According to r2SCAN, HfNI (space group Cmcm) has a high-frequency dielectric constant of 5.19.
At the r2SCAN level, the strontium thorium nitride SrThN₂ (space group R3̄m) shows a high-frequency dielectric constant of 6.92.
According to r2SCAN, defect chalcopyrite cadmium gallium telluride has a high-frequency dielectric constant of 8.70.
At the HSE06 level, Tl2Mg(CO3)2 (space group R-3m) shows a high-frequency dielectric constant of 3.10, a min. optical phonon freq. (Γ point) of -110 cm-1 and a frequency of the highest optical mode at the Γ point (LO–TO splitting included) of 1563 cm-1.
At the r2SCAN level, half-Heusler HfIrSb shows a high-frequency dielectric constant of 14.30, a min. optical phonon freq. (Γ point) of 163 cm-1, a frequency of the highest optical mode at the Γ point (LO–TO splitting included) of 204 cm-1 and a polar coupling factor 1/ε(∞) − 1/ε(0) of 0.0201.
At the HSE06 level, Li₂SnF₆ (lithium hexafluorostannate) (space group P3̄1m) shows a high-frequency dielectric constant of 2.10, a min. optical phonon freq. (Γ point) of 173 cm-1 and a frequency of the highest optical mode at the Γ point (LO–TO splitting included) of 622 cm-1.
According to r2SCAN, H₂O (water) (space group I4₁md) has a high-frequency dielectric constant of 1.79, a min. optical phonon freq. (Γ point) of 272 cm-1 and a frequency of the highest optical mode at the Γ point (LO–TO splitting included) of 3377 cm-1. When H2O (ice I, P63/mmc) is measured, the electronic permittivity is 1.72 (243 K, square of optical refractive index).
At the r2SCAN level, monoclinic AlNbO4 (space group C2/m) shows a high-frequency dielectric constant of 3.90, a min. optical phonon freq. (Γ point) of 125 cm-1, a frequency of the highest optical mode at the Γ point (LO–TO splitting included) of 1041 cm-1 and an average polar-mode frequency ⟨ω⟩ of 357 cm-1.
According to r2SCAN, Pb2SnBrF5 (space group P4mm) has a high-frequency dielectric constant of 4.21.
According to r2SCAN, the sodium lanthanum zirconium oxide NaLaZrO₄ (space group Pnma) has a high-frequency dielectric constant of 4.03, a min. optical phonon freq. (Γ point) of 82 cm-1, a frequency of the highest optical mode at the Γ point (LO–TO splitting included) of 640 cm-1, a lowest IR-active phonon frequency of 87 cm-1 and a Δn(0) of 1.26.
At the HSE06 level, the rubidium gold oxide RbAuO₂ (space group Cmcm) shows a high-frequency dielectric constant of 3.13, a min. optical phonon freq. (Γ point) of 56 cm-1 and a frequency of the highest optical mode at the Γ point (LO–TO splitting included) of 692 cm-1.
At the r2SCAN level, the potassium barium bismuth oxide K₄Ba₂Bi₂O (space group I4/mmm) shows a high-frequency dielectric constant of 7.12.
According to r2SCAN, LiZnAs (lithium zinc arsenide) (space group P4/nmm) has a high-frequency dielectric constant of 10.20, a min. optical phonon freq. (Γ point) of 82 cm-1, a frequency of the highest optical mode at the Γ point (LO–TO splitting included) of 360 cm-1, a lowest IR-active phonon frequency of 127 cm-1 and a Δn(0) of 1.88.
At the r2SCAN level, NaReO₄ (sodium perrhenate) (space group I4₁/a) shows a high-frequency dielectric constant of 3.02.
According to r2SCAN, AgCNO (space group Cmcm) has a high-frequency dielectric constant of 4.20.
According to r2SCAN, ordered CsI₁.₅Br₀.₅ (space group C2/m) has a high-frequency dielectric constant of 3.69.
According to r2SCAN, Sr2MgWO6 (space group I4/m) has a high-frequency dielectric constant of 4.05, a min. optical phonon freq. (Γ point) of 25 cm-1, a frequency of the highest optical mode at the Γ point (LO–TO splitting included) of 853 cm-1 and an average polar-mode frequency ⟨ω⟩ of 179 cm-1.
According to r2SCAN, the strontium lead iodide SrPbI₄ (space group P2/c) has a high-frequency dielectric constant of 4.75.
According to r2SCAN, the platinum gallium telluride PtGa₂Te₄ (space group I4/m) has a high-frequency dielectric constant of 11.84.
At the r2SCAN level, Li₂SrSiS₄ (space group I4̄2m) shows a high-frequency dielectric constant of 4.30, a min. optical phonon freq. (Γ point) of 113 cm-1, a frequency of the highest optical mode at the Γ point (LO–TO splitting included) of 561 cm-1 and an average polar-mode frequency ⟨ω⟩ of 166 cm-1.
At the r2SCAN level, CsLi₂BAs₂ (space group I4/mmm) shows a high-frequency dielectric constant of 5.93.
According to r2SCAN, Sr2AcN2Cl (space group P-3m1) has a high-frequency dielectric constant of 5.33, a min. optical phonon freq. (Γ point) of -9 cm-1 and a frequency of the highest optical mode at the Γ point (LO–TO splitting included) of 453 cm-1.
According to r2SCAN, HgIF (space group Pmmn) has a high-frequency dielectric constant of 4.98.
At the r2SCAN level, Li2ZrCl6 (space group P-31m) shows a high-frequency dielectric constant of 3.46.